DFT results

According to DFT-PBEsol, Sc5SnTe5 in C2/m, no. 12 has a density of states within about 0.4 eV of the Fermi energy of 0.304 states/eV per atom.

At the DFT-HSE06 level, a neutral In-on-Ag antisite in La2AgIn3 in P3m1 (36-atom cell) shows a density of states within about 0.4 eV of the Fermi energy of 0.364 states/eV per atom.

According to DFT-r2SCAN, V substituting for Ir in L12 TiIr3 in Pm-3m (1 in 24) has a density of states within about 0.4 eV of the Fermi energy of 0.699 states/eV per atom.

At the r2SCAN+SOC level, Sc10In3Sb3 in P-62m, no. 189 shows a density of states within about 0.4 eV of the Fermi energy of 0.728 states/eV per atom.

At the DFT-r2SCAN level, Zr2TiN3 in P-62c shows a density of states within about 0.4 eV of the Fermi energy of 0.556 states/eV per atom and a ΔE_mix vs. P-62m TiN and P-62m ZrN of 53.39 meV atom⁻¹.

At the WC level, a neutral gold vacancy (next to 3 Bi and 5 Sb) in In3Au4Sb3Bi2 in Cm, no. 8 (periodic cell with 36 atoms) shows a density of states within about 0.4 eV of the Fermi energy of 0.405 states/eV per atom.

At the DFT (LDA) level, silicon-site gallium (site 3 of 3) in Ge3Si3C4 in C2, no. 5 (substituted fraction x = 1/15) shows a density of states within about 0.4 eV of the Fermi energy of 0.125 states/eV per atom.

At the BEEF-vdW level, Ni substituting for Cu in Ti2Ta2Ru3Cu in R3m (1 in 4) shows a density of states within about 0.4 eV of the Fermi energy of 0.752 states/eV per atom.

According to DFT-HSE06, a neutral molybdenum-on-titanium antisite (10-fold site) in Ti3WMo2B4 in Amm2, no. 38 (periodic cell with 30 atoms) has a density of states within about 0.4 eV of the Fermi energy of 0.222 states/eV per atom.

At the r2SCAN+rVV10 level, a neutral nickel vacancy (next to 8 Co, 2 Cu and 2 Ni) in Co6Ni3Cu in Amm2, no. 38 (periodic cell with 30 atoms) shows a density of states within about 0.4 eV of the Fermi energy of 0.772 states/eV per atom, a spin polarization ratio near the Fermi energy of -64.52 %, a M_tot per cell of 39.48 μ_B and a maximum spin magnetic moment on a single atom of 2.035 μ_B.

At the vdW-DF3-opt1 level, nitrogen-site carbon in Hf4ZnN2S in P-6m2, no. 187 (substituted fraction x = 1/8) shows a density of states within about 0.4 eV of the Fermi energy of 0.305 states/eV per atom.

At the DFT-PBEsol level, neutral nitrogen at an interstitial site in ScTaFe4 in F-43m, no. 216 (periodic cell with 24 atoms) shows a density of states within about 0.4 eV of the Fermi energy of 0.991 states/eV per atom, a spin polarization ratio near the Fermi energy of -10.72 %, a M_tot per cell of 20.58 μ_B and a maximum spin magnetic moment on a single atom of 1.734 μ_B.

At the SCAN level, a neutral bismuth vacancy in Mg8Bi in I4/mmm, no. 139 (periodic cell with 72 atoms) shows a density of states within about 0.4 eV of the Fermi energy of 0.394 states/eV per atom.

According to DFT-HSE06, calcium-site cadmium in CaMgY2Au4 in R-3m, no. 166 (substituted fraction x = 1/4) has a density of states within about 0.4 eV of the Fermi energy of 0.434 states/eV per atom.

According to rev-vdW-DF2, As substituting for Ge (5-fold site) in La3Pd4Ge4 in C2/m (1 in 12) has a density of states within about 0.4 eV of the Fermi energy of 0.644 states/eV per atom.

According to DFT-PBEsol, RhSn2 in Fm-3m, no. 225 has a density of states within about 0.4 eV of the Fermi energy of 0.389 states/eV per atom.

According to r2SCAN+SOC, a neutral Ge vacancy (site 2 of 5) in Ti4GaGe7 in C2 (48-atom cell) has a density of states within about 0.4 eV of the Fermi energy of 0.365 states/eV per atom.

According to MS-PBEl, a neutral V vacancy in V6PdAl in Pm-3 (32-atom cell) has a density of states within about 0.4 eV of the Fermi energy of 1.194 states/eV per atom.

According to MS0, Ag4CuIn in P3m1, no. 156 has a density of states within about 0.4 eV of the Fermi energy of 0.276 states/eV per atom.

At the DFT-HSE06 level, Sb substituting for Te (next to 3 Re) in TaRe3S4Te4 in R3m (1 in 16) shows a density of states within about 0.4 eV of the Fermi energy of 0.287 states/eV per atom.

At the DFT-PBEsol level, V substituting for Al in Co2FeAl in Fm-3m (25% V) shows a density of states within about 0.4 eV of the Fermi energy of 0.856 states/eV per atom, a spin polarization ratio near the Fermi energy of -34.96 %, a M_tot per cell of 20.22 μ_B and a maximum spin magnetic moment on a single atom of 2.816 μ_B.

At the DFT-PBEsol level, a neutral potassium-on-rubidium antisite in Rb2KPdF6 in I4/m, no. 87 (periodic cell with 30 atoms) shows a density of states within about 0.4 eV of the Fermi energy of 0.304 states/eV per atom.

According to PBEsol+SOC, Y substituting for Ta in AlB2-type TaB2 in P6/mmm (12.5% Y) has a density of states within about 0.4 eV of the Fermi energy of 0.304 states/eV per atom.

According to r2SCAN+SOC, titanium-site lead (14-fold site) in Ti4GeN2 in Cmcm, no. 63 (substituted fraction x = 1/24) has a density of states within about 0.4 eV of the Fermi energy of 0.494 states/eV per atom.

At the SCAN level, aluminum-site indium in Cr3Al in Pm-3n, no. 223 (with 25% indium) shows a density of states within about 0.4 eV of the Fermi energy of 0.683 states/eV per atom.

At the DFT-HSE06 level, Zr2SeS in Imma, no. 74 shows a density of states within about 0.4 eV of the Fermi energy of 0.430 states/eV per atom.

At the DFT-PBEsol level, titanium-site molybdenum in TiRu3RhAl3 in P4mm, no. 99 (substituted fraction x = 1/4) shows a density of states within about 0.4 eV of the Fermi energy of 0.580 states/eV per atom.

According to DFT-HSE06, indium-site sodium in NaCl-type InSe (substituted fraction x = 1/16) has a density of states within about 0.4 eV of the Fermi energy of 0.364 states/eV per atom.

At the DFT-r2SCAN level, Sc2Zr3Ti3P4 in Pmm2, no. 25 shows a density of states within about 0.4 eV of the Fermi energy of 0.663 states/eV per atom.

At the DFT-HSE06 level, Sc3Ru2In3 in P31m, no. 157 shows a density of states within about 0.4 eV of the Fermi energy of 0.547 states/eV per atom.

According to TM, a neutral Ta vacancy (site 1 of 3) in Ta6NbWC8 in Immm (32-atom cell) has a density of states within about 0.4 eV of the Fermi energy of 0.305 states/eV per atom.

At the DFT-PBEsol level, a neutral Ag-on-Ga antisite in Ba4Ag2Ga in R-3m (28-atom cell) shows a density of states within about 0.4 eV of the Fermi energy of 0.833 states/eV per atom.